BaLi2O4Sn in I-42m
functional: DFT (r2SCAN)
electron band mass: 0.48 mₑ